{"formula": "MgAl2GeN4", "sg": "I-42m, #121", "case": "sodium interstitial", "xc": "r²SCAN, against HSE06's band edges", "defect's donor level, below the conduction-band bottom [eV]": 0.50, "defect's acceptor level, above the valence-band top [eV]": 4.21, "defect's deepest level, from the nearer band edge [eV]": 0.50}
{"formula": "GaTaO3", "sg": "C2/m", "xc": "HSE06", "calculated band gap [eV]": 3.0}
{"formula": "Hf2GaSbP2", "sg": "P-4m2, #115", "xc": "r²SCAN+rVV10", "density [g/cm³]": 9.00, "cohesive energy [eV/atom]": 5.12, "states at Fermi level [per eV per atom]": 0.356}
{"formula": "Mg5Te4S", "sg": "I-4m2, #119", "case": "start: r²SCAN", "xc": "G0W0@r²SCAN", "least direct gap by G0W0 from r2SCAN [eV]": 3.93, "excess of the least direct gap over the band gap by G0W0 from r2SCAN [eV]": 0.00}
{"formula": "CdMo6Se8", "sg": "R-3", "xc": "r²SCAN", "energy of formation [eV per atom]": -0.6}
{"formula": "Cd3ZnS4", "sg": "P-43m, #215", "xc": "DD-r²SCANH with spin-orbit coupling", "calculated band gap [eV]": 2.8}
{"formula": "Y8C3O2", "sg": "C2/m", "case": "(221) surface", "xc": "r²SCAN+rVV10", "work function [eV]": 2.6}
{"formula": "Mg8Sn (211) surface", "sg": "I4/mmm, #139", "xc": "r²SCAN", "surface energy [J/m²]": 0.7}